{"compound": "rhombohedral In3Se4", "space_group": "No. 166", "system": "Ta dopant on an In site (6-fold site), 8.33% Ta substitution", "method": "rVV10", "density of states within about 0.4 eV of the Fermi energy [states/eV per atom]": 0.409}
{"compound": "monoclinic Ge6Si5C3", "space_group": "No. 8", "system": "neutral interstitial Ge, cell size N_atoms = 28", "method": "GFN1-xTB (tight binding)", "density of states within about 0.4 eV of the Fermi energy [states/eV per atom]": 0.198}
{"compound": "tetragonal IrCoNi2Al4", "space_group": "No. 107", "system": "neutral Al on the Ir site, cell size N_atoms = 32", "method": "HSE06", "density of states within about 0.4 eV of the Fermi energy [states/eV per atom]": 0.326}
{"compound": "monoclinic Mg6RhPt", "space_group": "No. 12", "system": "neutral vacancy on the Rh sublattice, cell size N_atoms = 32", "method": "WC", "density of states within about 0.4 eV of the Fermi energy [states/eV per atom]": 0.370}
{"compound": "Mg2Sc3Ag3", "space_group": "C2/m", "method": "HSE06", "density of states within about 0.4 eV of the Fermi energy [states/eV per atom]": 0.546}
{"compound": "Be7FeCu8", "space_group": "I4/mmm", "system": "close pair", "method": "HSE06", "density of states within about 0.4 eV of the Fermi energy [states/eV per atom]": 0.241, "spin polarization near EF [%]": -14.93, "net spin magnetic moment per cell [μB]": 6.139, "largest atomic spin magnetic moment [μB]": 3.160}
{"compound": "trigonal BaCa3Al8", "space_group": "No. 156", "system": "Ti dopant on a Ca site (next to 12 Al, 3 Ba and 1 Ca), 1 of 9 replaced", "method": "TM", "density of states within about 0.4 eV of the Fermi energy [states/eV per atom]": 0.519, "spin polarization near EF [%]": -0.06, "net spin magnetic moment per cell [μB]": 0.993, "largest atomic spin magnetic moment [μB]": 0.729}
{"compound": "hexagonal YAg6Al4", "space_group": "No. 187", "system": "Pb dopant on an Ag site (4-fold site), 1 of 18 replaced", "method": "LDA", "density of states within about 0.4 eV of the Fermi energy [states/eV per atom]": 0.286}
{"compound": "tetragonal Au14ZnIn", "space_group": "No. 123", "system": "Ag dopant on an Au site (site 2 of 5), 1 of 28 replaced", "method": "optB88-vdW", "density of states within about 0.4 eV of the Fermi energy [states/eV per atom]": 0.312}
{"compound": "SrPdIn", "space_group": "P-6m2", "method": "PBEsol", "density of states within about 0.4 eV of the Fermi energy [states/eV per atom]": 0.631}
{"compound": "hexagonal Mn3Al10", "space_group": "No. 194", "method": "HSE06", "density of states within about 0.4 eV of the Fermi energy [states/eV per atom]": 0.348, "spin polarization near EF [%]": -1.17, "largest atomic spin magnetic moment [μB]": 3.462}
{"compound": "tetragonal MnIrPt2", "space_group": "No. 123", "method": "LDA", "density of states within about 0.4 eV of the Fermi energy [states/eV per atom]": 0.944, "largest atomic spin magnetic moment [μB]": 3.461}
{"compound": "NbW2MoB4", "space_group": "Amm2", "system": "neutral B vacancy (site 1 of 3), 24-atom cell", "method": "r2SCAN", "remark": "doubtful: the average over energy may be far from the value at the Fermi level itself, and can even change the other way", "density of states within about 0.4 eV of the Fermi energy [states/eV per atom]": 0.373}
{"compound": "Ca3Mg7Ag4", "space_group": "C2/m", "method": "r²SCAN+rVV10", "density of states within about 0.4 eV of the Fermi energy [states/eV per atom]": 0.495}
{"compound": "eta-Ti4Cu2O", "system": "Ag dopant on a Ti site (6-fold site), 1 of 16 replaced", "method": "HSE06", "density of states within about 0.4 eV of the Fermi energy [states/eV per atom]": 0.396, "spin polarization near EF [%]": -4.42, "net spin magnetic moment per cell [μB]": 10.3, "largest atomic spin magnetic moment [μB]": 0.498}
{"compound": "D019 MoCo3", "method": "vdW-DF-C09", "density of states within about 0.4 eV of the Fermi energy [states/eV per atom]": 1.012, "spin polarization near EF [%]": -1.01, "largest atomic spin magnetic moment [μB]": 0.155}
{"compound": "triclinic SrAu11Cu", "space_group": "No. 2", "system": "neutral Cu on the Au site (next to 8 Au and 2 Cu), cell size N_atoms = 26", "method": "r2SCAN", "remark": "doubtful", "density of states within about 0.4 eV of the Fermi energy [states/eV per atom]": 0.244}
{"compound": "hexagonal Zr5ZnSn3", "space_group": "No. 193", "system": "Ga dopant on a Sn site, 1 of 12 replaced", "method": "rMS-RPBEl", "density of states within about 0.4 eV of the Fermi energy [states/eV per atom]": 0.736}
{"compound": "rhombohedral InBiS2", "space_group": "No. 166", "method": "AM05", "density of states within about 0.4 eV of the Fermi energy [states/eV per atom]": 0.157}
{"compound": "hexagonal Ba4CaInAl5", "space_group": "No. 187", "system": "neutral vacancy on the Ba sublattice (14-fold site), cell size N_atoms = 44", "method": "HISS", "density of states within about 0.4 eV of the Fermi energy [states/eV per atom]": 0.489}
{"compound": "orthorhombic Mo3VSe8", "space_group": "No. 25", "system": "S dopant on a Se site (site 2 of 4), 12.5% S substitution", "method": "GFN1-xTB (tight binding)", "remark": "doubtful: it relaxed to a cell whose proportions differ from the given one's by over 8%", "density of states within about 0.4 eV of the Fermi energy [states/eV per atom]": 0.568}
{"compound": "orthorhombic Zr4SiC2", "space_group": "No. 63", "method": "HSE06", "density of states within about 0.4 eV of the Fermi energy [states/eV per atom]": 0.369}
{"compound": "tetragonal MnGaGe", "space_group": "No. 139", "method": "r²SCAN+rVV10", "density of states within about 0.4 eV of the Fermi energy [states/eV per atom]": 0.484, "spin polarization near EF [%]": -18.46, "largest atomic spin magnetic moment [μB]": 3.287, "measured": "MnGaGe (Cu2Sb type, P4/nmm): ordered moment = 1.66 μB (for Mn, M(I) site)"}
{"compound": "cubic IrPtGe", "space_group": "No. 216", "method": "PBEsol", "density of states within about 0.4 eV of the Fermi energy [states/eV per atom]": 0.339}
{"compound": "L12 PdCu3", "system": "Sc dopant on a Pd site, 1 of 8 replaced", "method": "r²SCAN+SOC", "density of states within about 0.4 eV of the Fermi energy [states/eV per atom]": 0.349}
{"compound": "tetragonal Cu2In3Ga", "space_group": "No. 115", "system": "Sn dopant on an In site (site 2 of 3), 1 of 12 replaced", "method": "HSE06", "density of states within about 0.4 eV of the Fermi energy [states/eV per atom]": 0.278}
{"compound": "trigonal Ag4Cu5", "space_group": "No. 156", "system": "Mg dopant on an Ag site (site 2 of 4), 6.25% Mg substitution", "method": "mBEEF", "density of states within about 0.4 eV of the Fermi energy [states/eV per atom]": 0.273}
{"compound": "orthorhombic Ca2Rh3CuSb4", "space_group": "No. 21", "system": "Hf dopant on a Ca site, 1 of 6 replaced", "method": "optB88-vdW", "density of states within about 0.4 eV of the Fermi energy [states/eV per atom]": 0.534}
{"compound": "monoclinic In5AlN3As3", "space_group": "No. 8", "method": "HSE06", "density of states within about 0.4 eV of the Fermi energy [states/eV per atom]": 0.035}
{"compound": "Sc7WSi16", "space_group": "Cc", "system": "far pair", "method": "r²SCAN+SOC", "density of states within about 0.4 eV of the Fermi energy [states/eV per atom]": 0.298}
{"compound": "monoclinic Mn2CoPtNi8", "space_group": "No. 10", "method": "PBEsol", "density of states within about 0.4 eV of the Fermi energy [states/eV per atom]": 1.387, "spin polarization near EF [%]": -10.03, "polycrystalline shear modulus in the Voigt-Reuss-Hill approximation [GPa]": 100.0, "E_VRH [GPa]": 258.6, "largest atomic spin magnetic moment [μB]": 2.968, "νH": 0.293}
{"compound": "hexagonal RuIr3", "space_group": "No. 194", "system": "Cr dopant on a Ru site, 1 of 6 replaced", "method": "PBEsol", "density of states within about 0.4 eV of the Fermi energy [states/eV per atom]": 1.047}